First-principles data

- scandium zinc bismuth oxide ScZn₂BiO₆ (space group R3, No. 146): hybrid DFT (HSE06) computed smallest direct gap 2.927 eV